First-principles data

With r²SCAN, we obtain for La2YPt3Ge4 in P-4m2, No. 115 a 5d-projected electron count per Pt site in the occupied bands of 8.9, a mean energy of the filled platinum 5d states measured from the Fermi level of -3.74 eV, a 4s-projected electron count per Ge site in the occupied bands of 1.4, a mean energy of the filled germanium 4s states measured from the Fermi level of -8.74 eV, a 4p-projected electron count per Ge site in the occupied bands of 2.8 and a mean energy of the filled germanium 4p states measured from the Fermi level of -3.07 eV.
Calculations on TiMoC2 in R-3m with r²SCAN yield a 3d-projected electron count per Ti site in the occupied bands of 2.7, a mean energy of the filled titanium 3d states measured from the Fermi level of -4.02 eV, a 4d-projected electron count per Mo site in the occupied bands of 4.9, a 2p-projected electron count per C site in the occupied bands of 3.3 and a mean energy of the filled carbon 2p states measured from the Fermi level of -4.44 eV.
Calculations on V2Rh9Zn in P4/mmm, No. 123 with r²SCAN yield a 3d-projected electron count per V site in the occupied bands of 3.7, a mean energy of the filled vanadium 3d states measured from the Fermi level of -2.38 eV, a 4d-projected electron count per Rh site in the occupied bands of 8.2, a mean energy of the filled rhodium 4d states measured from the Fermi level of -2.97 eV, a 3d-projected electron count per Zn site in the occupied bands of 10 and a mean energy of the filled zinc 3d states measured from the Fermi level of -7.06 eV.
Calculations on LiBiAs2O7 in C2 with r²SCAN yield a 6s-projected electron count per Bi site in the occupied bands of 1.8, a mean energy of the filled bismuth 6s states measured from the valence band edge of -7.95 eV, a 6p-projected electron count per Bi site in the occupied bands of 1.2, a mean energy of the filled bismuth 6p states measured from the valence band edge of -4.28 eV, a 4s-projected electron count per As site in the occupied bands of 0.5 and a mean energy of the filled arsenic 4s states measured from the valence band edge of -9.04 eV.
With r²SCAN+rVV10, we obtain for CsLiZnCl4 in P2_1/m, No. 11 a 5p-projected electron count per Cs site in the occupied bands of 6.0, a mean energy of the filled cesium 5p states measured from the valence band edge of -6.36 eV, a 3d-projected electron count per Zn site in the occupied bands of 10, a mean energy of the filled zinc 3d states measured from the valence band edge of -5.18 eV, a 3p-projected electron count per Cl site in the occupied bands of 5.7 and a mean energy of the filled chlorine 3p states measured from the valence band edge of -1.56 eV.
Calculations on C4H6ClCuN10 in P2/c, No. 13 with r²SCAN+rVV10 yield a 3d-projected electron count per Cu site in the occupied bands of 9.5, a mean energy of the filled copper 3d states measured from the valence band edge of -1.06 eV, a 2p-projected electron count per C site in the occupied bands of 2.4, a mean energy of the filled carbon 2p states measured from the valence band edge of -6.44 eV, a 2p-projected electron count per N site in the occupied bands of 2.9 and a mean energy of the filled nitrogen 2p states measured from the valence band edge of -5.64 eV.
With r²SCAN, we obtain for CoPtZn2 in Fm-3m, No. 225 a 3d-projected electron count per Co site in the occupied bands of 7.9, a mean energy of the filled cobalt 3d states measured from the Fermi level of -2.08 eV, a 5d-projected electron count per Pt site in the occupied bands of 9.3, a mean energy of the filled platinum 5d states measured from the Fermi level of -3.72 eV, a 3d-projected electron count per Zn site in the occupied bands of 10 and a mean energy of the filled zinc 3d states measured from the Fermi level of -7.45 eV.
Calculations on Pd2AgAu in I4/mmm with r²SCAN yield a 4d-projected electron count per Pd site in the occupied bands of 9.4, a mean energy of the filled palladium 4d states measured from the Fermi level of -1.98 eV, a 4d-projected electron count per Ag site in the occupied bands of 9.8, a mean energy of the filled silver 4d states measured from the Fermi level of -4.24 eV, a 5d-projected electron count per Au site in the occupied bands of 9.7 and a mean energy of the filled gold 5d states measured from the Fermi level of -3.96 eV.
With r²SCAN+U+rVV10, we obtain for Rb3HgMn2Cl9 in P-3m1, No. 164 a 4p-projected electron count per Rb site in the occupied bands of 6.0, a mean energy of the filled rubidium 4p states measured from the valence band edge of -9.34 eV, a 5d-projected electron count per Hg site in the occupied bands of 10, a mean energy of the filled mercury 5d states measured from the valence band edge of -5.71 eV, a 3d-projected electron count per Mn site in the occupied bands of 5.2 and a mean energy of the filled manganese 3d states measured from the valence band edge of -2.77 eV.
Calculations on Sr3Mg2Ga4 in C2/m, No. 12 with r²SCAN yield a 4s-projected electron count per Ga site in the occupied bands of 1.5, a mean energy of the filled gallium 4s states measured from the Fermi level of -5.99 eV, a 4p-projected electron count per Ga site in the occupied bands of 3.0 and a mean energy of the filled gallium 4p states measured from the Fermi level of -1.55 eV.
With r²SCAN, we obtain for Pd5BiAs in P4/mmm a 4d-projected electron count per Pd site in the occupied bands of 9.3, a mean energy of the filled palladium 4d states measured from the Fermi level of -3.12 eV, a 6s-projected electron count per Bi site in the occupied bands of 1.7, a mean energy of the filled bismuth 6s states measured from the Fermi level of -11.35 eV, a 6p-projected electron count per Bi site in the occupied bands of 3.1 and a mean energy of the filled bismuth 6p states measured from the Fermi level of -4.24 eV.
Calculations on Ca2Zn3Ga2 in C2/m, No. 12 with r²SCAN yield a 3d-projected electron count per Zn site in the occupied bands of 10, a mean energy of the filled zinc 3d states measured from the Fermi level of -7.54 eV, a 4s-projected electron count per Ga site in the occupied bands of 1.6, a mean energy of the filled gallium 4s states measured from the Fermi level of -6.13 eV, a 4p-projected electron count per Ga site in the occupied bands of 3.3 and a mean energy of the filled gallium 4p states measured from the Fermi level of -2.28 eV.
With r²SCAN+rVV10, we obtain for C8H8Br2CoN2S2 in C2/c, No. 15 a 2p-projected electron count per C site in the occupied bands of 2.6, a mean energy of the filled carbon 2p states measured from the valence band edge of -5.51 eV, a 3p-projected electron count per S site in the occupied bands of 4.3, a mean energy of the filled sulfur 3p states measured from the valence band edge of -2.62 eV, a 4p-projected electron count per Br site in the occupied bands of 5.6 and a mean energy of the filled bromine 4p states measured from the valence band edge of -2.16 eV.
Calculations on SrInSn3 in Pnma, No. 62 with r²SCAN yield a 5s-projected electron count per In site in the occupied bands of 1.3, a mean energy of the filled indium 5s states measured from the Fermi level of -5.14 eV, a 5p-projected electron count per In site in the occupied bands of 1.9, a mean energy of the filled indium 5p states measured from the Fermi level of -3.65 eV, a 5s-projected electron count per Sn site in the occupied bands of 1.6 and a mean energy of the filled tin 5s states measured from the Fermi level of -7.08 eV.
Calculations on Zr6In5Al in Immm, No. 71 with r²SCAN yield a 3p-projected electron count per Al site in the occupied bands of 2.2 and a mean energy of the filled aluminum 3p states measured from the Fermi level of -2.63 eV.
With r²SCAN, we obtain for Ti3Co4Sn in P4/mmm, No. 123 a 5p-projected electron count per Sn site in the occupied bands of 3.3 and a mean energy of the filled tin 5p states measured from the Fermi level of -4.20 eV.
Calculations on KScMo2O8 in P-3m1 with r²SCAN yield a 3p-projected electron count per K site in the occupied bands of 6.0, a mean energy of the filled potassium 3p states measured from the valence band edge of -10.73 eV, a 3d-projected electron count per Sc site in the occupied bands of 1.1, a mean energy of the filled scandium 3d states measured from the valence band edge of -2.57 eV, a 4d-projected electron count per Mo site in the occupied bands of 3.4 and a mean energy of the filled molybdenum 4d states measured from the valence band edge of -3.39 eV.
Calculations on Ta4W5 in P-3m1, No. 164 with r²SCAN yield a 5d-projected electron count per Ta site in the occupied bands of 4.0, a mean energy of the filled tantalum 5d states measured from the Fermi level of -2.18 eV, a 5d-projected electron count per W site in the occupied bands of 5.0 and a mean energy of the filled tungsten 5d states measured from the Fermi level of -2.17 eV.
Calculations on ScZr2Ru3 in P-3m1, No. 164 with r²SCAN yield a 3d-projected electron count per Sc site in the occupied bands of 1.8, a mean energy of the filled scandium 3d states measured from the Fermi level of -2.10 eV, a 4d-projected electron count per Zr site in the occupied bands of 2.9, a mean energy of the filled zirconium 4d states measured from the Fermi level of -2.54 eV, a 4d-projected electron count per Ru site in the occupied bands of 7.4 and a mean energy of the filled ruthenium 4d states measured from the Fermi level of -2.24 eV.
With r²SCAN, we obtain for Y3NiRh2In3 in P-62m a 4d-projected electron count per Y site in the occupied bands of 2.0, a mean energy of the filled yttrium 4d states measured from the Fermi level of -2.29 eV, a 3d-projected electron count per Ni site in the occupied bands of 8.9, a mean energy of the filled nickel 3d states measured from the Fermi level of -1.65 eV, a 4d-projected electron count per Rh site in the occupied bands of 8.5 and a mean energy of the filled rhodium 4d states measured from the Fermi level of -2.23 eV.
With r²SCAN+U, we obtain for CsNiPdF5 in Imma, No. 74 a 5p-projected electron count per Cs site in the occupied bands of 6.0, a mean energy of the filled cesium 5p states measured from the valence band edge of -7.12 eV, a 3d-projected electron count per Ni site in the occupied bands of 8.1, a mean energy of the filled nickel 3d states measured from the valence band edge of -3.35 eV, a 4d-projected electron count per Pd site in the occupied bands of 8.4 and a mean energy of the filled palladium 4d states measured from the valence band edge of -2.17 eV.
With r²SCAN, we obtain for Pd8Sn2B in Immm a 4d-projected electron count per Pd site in the occupied bands of 9.3, a mean energy of the filled palladium 4d states measured from the Fermi level of -2.97 eV, a 5s-projected electron count per Sn site in the occupied bands of 1.3, a mean energy of the filled tin 5s states measured from the Fermi level of -8.13 eV, a 5p-projected electron count per Sn site in the occupied bands of 2.5 and a mean energy of the filled tin 5p states measured from the Fermi level of -4.04 eV.
Calculations on C6H8Cu2Mo3N6O10 in P-1, No. 2 with r²SCAN+rVV10 yield a 2p-projected electron count per O site in the occupied bands of 4.7, a mean energy of the filled oxygen 2p states measured from the valence band edge of -4.18 eV, a 2p-projected electron count per N site in the occupied bands of 3.0, a mean energy of the filled nitrogen 2p states measured from the valence band edge of -6.04 eV, a 1s-projected electron count per H site in the occupied bands of 0.6 and a mean energy of the filled hydrogen 1s states measured from the valence band edge of -7.36 eV.
With r²SCAN, we obtain for Y4Si2C in C2/m a 4d-projected electron count per Y site in the occupied bands of 2.0, a 3p-projected electron count per Si site in the occupied bands of 3.1, a mean energy of the filled silicon 3p states measured from the Fermi level of -2.50 eV, a 2p-projected electron count per C site in the occupied bands of 3.3 and a mean energy of the filled carbon 2p states measured from the Fermi level of -1.96 eV.
Calculations on BaCaCuGeSi2 in Fmmm with r²SCAN yield a 4p-projected electron count per Ge site in the occupied bands of 3.6, a mean energy of the filled germanium 4p states measured from the Fermi level of -2.66 eV, a 3p-projected electron count per Si site in the occupied bands of 3.4 and a mean energy of the filled silicon 3p states measured from the Fermi level of -2.99 eV.
Calculations on LaPdGe in I4_1md, No. 109 with r²SCAN yield a 5d-projected electron count per La site in the occupied bands of 1.9, a mean energy of the filled lanthanum 5d states measured from the Fermi level of -2.25 eV, a 4f-projected electron count per La site in the occupied bands of 0.2, a mean energy of the filled lanthanum 4f states measured from the Fermi level of -1.60 eV, a 4d-projected electron count per Pd site in the occupied bands of 9.2 and a mean energy of the filled palladium 4d states measured from the Fermi level of -3.39 eV.
With r²SCAN, we obtain for BaFe2AsP in I4mm a 5p-projected electron count per Ba site in the occupied bands of 6.0, a mean energy of the filled barium 5p states measured from the Fermi level of -14.00 eV, a 3d-projected electron count per Fe site in the occupied bands of 6.7, a mean energy of the filled iron 3d states measured from the Fermi level of -2.86 eV, a 4s-projected electron count per As site in the occupied bands of 1.7 and a mean energy of the filled arsenic 4s states measured from the Fermi level of -11.32 eV.
Calculations on Ho4IrIn in F-43m with r²SCAN yield a 5d-projected electron count per Ho site in the occupied bands of 2.1, a mean energy of the filled holmium 5d states measured from the Fermi level of -1.79 eV, a 5d-projected electron count per Ir site in the occupied bands of 8.1, a mean energy of the filled iridium 5d states measured from the Fermi level of -2.86 eV, a 5s-projected electron count per In site in the occupied bands of 1.1 and a mean energy of the filled indium 5s states measured from the Fermi level of -5.83 eV.
With r²SCAN, we obtain for Sc6AsSe3S2 in C2/m a 3d-projected electron count per Sc site in the occupied bands of 1.9, a mean energy of the filled scandium 3d states measured from the Fermi level of -3.32 eV, a 4s-projected electron count per As site in the occupied bands of 1.5, a mean energy of the filled arsenic 4s states measured from the Fermi level of -11.90 eV, a 4p-projected electron count per As site in the occupied bands of 4.1 and a mean energy of the filled arsenic 4p states measured from the Fermi level of -3.63 eV.
With r²SCAN, we obtain for Zr5Sn3C in P6_3/mcm, No. 193 a 4d-projected electron count per Zr site in the occupied bands of 3.1, a mean energy of the filled zirconium 4d states measured from the Fermi level of -2.09 eV, a 5s-projected electron count per Sn site in the occupied bands of 1.3, a mean energy of the filled tin 5s states measured from the Fermi level of -7.92 eV, a 5p-projected electron count per Sn site in the occupied bands of 3.0 and a mean energy of the filled tin 5p states measured from the Fermi level of -2.69 eV.
Calculations on KAs in P2_12_12_1, No. 19 with r²SCAN+rVV10 yield a 3p-projected electron count per K site in the occupied bands of 6.0, a mean energy of the filled potassium 3p states measured from the valence band edge of -14.78 eV, a 4s-projected electron count per As site in the occupied bands of 1.7, a mean energy of the filled arsenic 4s states measured from the valence band edge of -10.24 eV, a 4p-projected electron count per As site in the occupied bands of 3.9 and a mean energy of the filled arsenic 4p states measured from the valence band edge of -2.22 eV.
Calculations on CsBeAsO4 in Pna2_1, No. 33 with r²SCAN yield a 5p-projected electron count per Cs site in the occupied bands of 5.9, a mean energy of the filled cesium 5p states measured from the valence band edge of -6.00 eV, a 4s-projected electron count per As site in the occupied bands of 0.5, a mean energy of the filled arsenic 4s states measured from the valence band edge of -8.50 eV, a 4p-projected electron count per As site in the occupied bands of 1.2 and a mean energy of the filled arsenic 4p states measured from the valence band edge of -4.69 eV.